According to r2SCAN, CaZnGe2N4 (I-4) has a minimum germanium–nitrogen bond distance d$_{min}$ of 1.85 Å, a minimum zinc–nitrogen bond distance d$_{min}$ of 2.12 Å and a minimum calcium–nitrogen bond distance d$_{min}$ of 2.31 Å.
According to r2SCAN+rVV10, InZnCl$_{5}$ (No. 15) has a minimum zinc–chlorine bond distance d$_{min}$ of 2.24 Å and a minimum indium–chlorine bond distance d$_{min}$ of 2.50 Å.
According to r2SCAN, Al$_{2}$FeSe$_{4}$ (No. 82) has a minimum aluminum–selenium bond distance d$_{min}$ of 2.40 Å and a minimum iron–selenium bond distance d$_{min}$ of 2.47 Å.
According to r2SCAN, GaRuSc$_{2}$ (No. 123) has a minimum scandium–gallium bond distance d$_{min}$ of 2.82 Å and a minimum scandium–ruthenium bond distance d$_{min}$ of 2.82 Å.
At the r2SCAN level, Ba$_{5}$B$_{4}$TeO$_{14}$ (No. 128) shows a minimum boron–oxygen bond distance d$_{min}$ of 1.35 Å, a minimum tellurium–oxygen bond distance d$_{min}$ of 1.89 Å and a minimum barium–oxygen bond distance d$_{min}$ of 2.63 Å.
At the r2SCAN level, Pt$_{3}$Sc$_{4}$ (No. 166) shows a minimum scandium–platinum bond distance d$_{min}$ of 2.76 Å.
At the r2SCAN level, Fe$_{7}$Y$_{3}$B$_{2}$ (No. 194) shows a minimum iron–boron bond distance d$_{min}$ of 2.12 Å, a shortest Fe–Fe bond length of 2.56 Å, a minimum yttrium–boron bond distance d$_{min}$ of 2.98 Å and a minimum yttrium–iron bond distance d$_{min}$ of 3.00 Å.
At the r2SCAN+U level, Ni$_{2}$Mn$_{3}$CrP$_{6}$O$_{24}$ (No. 1) shows a minimum phosphorus–oxygen bond distance d$_{min}$ of 1.49 Å, a minimum manganese–oxygen bond distance d$_{min}$ of 1.83 Å, a minimum chromium–oxygen bond distance d$_{min}$ of 1.92 Å and a minimum nickel–oxygen bond distance d$_{min}$ of 2.05 Å.
At the r2SCAN level, Al$_{3}$AuHf$_{2}$ (No. 166) shows a minimum gold–aluminum bond distance d$_{min}$ of 2.62 Å and a minimum hafnium–aluminum bond distance d$_{min}$ of 3.08 Å.
According to r2SCAN+rVV10, C$_{6}$H$_{7}$N$_{2}$NaO$_{6}$ (No. 2) has a minimum oxygen–hydrogen bond distance d$_{min}$ of 0.97 Å, a minimum carbon–hydrogen bond distance d$_{min}$ of 1.08 Å, a minimum carbon–oxygen bond distance d$_{min}$ of 1.22 Å, a minimum carbon–nitrogen bond distance d$_{min}$ of 1.33 Å and a minimum sodium–oxygen bond distance d$_{min}$ of 2.30 Å.
At the r2SCAN level, V$_{5}$GeB$_{2}$ (No. 140) shows a shortest B–B bond length of 1.90 Å, a minimum vanadium–boron bond distance d$_{min}$ of 2.22 Å and a minimum vanadium–germanium bond distance d$_{min}$ of 2.49 Å.
At the r2SCAN+rVV10 level, CuCeBaSe$_{3}$ (No. 63) shows a minimum copper–selenium bond distance d$_{min}$ of 2.45 Å, a minimum cerium–selenium bond distance d$_{min}$ of 2.91 Å and a minimum barium–selenium bond distance d$_{min}$ of 3.25 Å.
According to r2SCAN, BiAgOF$_{2}$ (No. 63) has a minimum silver–oxygen bond distance d$_{min}$ of 2.23 Å, a minimum bismuth–oxygen bond distance d$_{min}$ of 2.23 Å and a minimum bismuth–fluorine bond distance d$_{min}$ of 2.30 Å.
According to r2SCAN+rVV10, Ag$_{3}$Sb$_{4}$Te$_{8}$ (No. 12) has a minimum silver–tellurium bond distance d$_{min}$ of 2.94 Å and a minimum antimony–tellurium bond distance d$_{min}$ of 3.00 Å.
According to r2SCAN, Cu$_{4}$Si (No. 74) has a shortest Cu–Cu bond length of 2.36 Å and a minimum copper–silicon bond distance d$_{min}$ of 2.47 Å.
At the r2SCAN level, Al$_{3}$PdSc$_{4}$ (No. 123) shows a minimum scandium–palladium bond distance d$_{min}$ of 2.86 Å and a minimum scandium–aluminum bond distance d$_{min}$ of 2.92 Å.